First-principles data

[PBEsol] ordered ZnGe0.5Si0.5N2 (space group I-42m, #121): volume per atom = 10.7 Å3/atom
[PBEsol] Fr2PtF5 (space group P4/mmm): volume per atom = 22.9 Å3/atom
[r²SCAN] Cu2ZnTiS2Se2 (space group Ama2): volume per atom = 20.3 Å3/atom
[HSE12s] Co3AgAl4 (space group P4/mmm), at 6 GPa: volume per atom = 12.0 Å3/atom
[PBE+U] Cr2 Fe1 Mn1 O6 (space group C2/c, #15): volume per atom = 11.4 Å3/atom
[PBEsol] RbCsSc2S4 (space group P-6m2): volume per atom = 24.2 Å3/atom
[TM] Al2 Co3 Nb1 (space group P4/mmm, #123): volume per atom = 12.1 Å3/atom
[Stillinger-Weber (force field)] ordered HgSe0.125Te0.875 (space group Pmm2, #25), +1.2% equibiaxial strain in (001): volume per atom = 33.3 Å3/atom